Computed values

When ZnCe2BaS5 (space group I4/mcm, tetragonal) is calculated with r2SCAN (remark: the magnetic order is undecided), the net magnetic moment is 0.22 μB per atom.

When SnMn4Sb3 (space group P63/mmc, hexagonal) is calculated with r2SCAN, the net magnetic moment is 1.80 μB per atom.

When ScKCs2Cl6 (space group R3, rhombohedral) is calculated with r2SCAN+rVV10, the net magnetic moment is 0.00 μB per atom.

When ReMoNaO6 (space group F-43m, cubic) is calculated with PBE, the net magnetic moment is 0.00 μB per atom.